a collision-limit estimate on ωB97M-V//PBE0-D3(BJ) gives the gas-phase reaction BH3 → BH2 + H (remark: not checked against measurements) a log10 of an upper bound on the high-pressure rate constant in s⁻¹ (200 °C) of -32.1, a log10 of an upper bound on the high-pressure rate constant in s⁻¹ (300 °C) of -23.5 and a log10 of an upper bound on the high-pressure rate constant in s⁻¹ (400 °C) of -17.5.
a collision-limit estimate on PBE0-D3(BJ) predicts that the gas-phase reaction ZnCl2(NCMe) → ZnCl2 + MeCN (NCMe: acetonitrile) (remark: not checked against measurements) has a log10 of an upper bound on the high-pressure rate constant in s⁻¹ (200 °C) of 8.5, a log10 of an upper bound on the high-pressure rate constant in s⁻¹ (300 °C) of 9.6 and a log10 of an upper bound on the high-pressure rate constant in s⁻¹ (400 °C) of 10.4.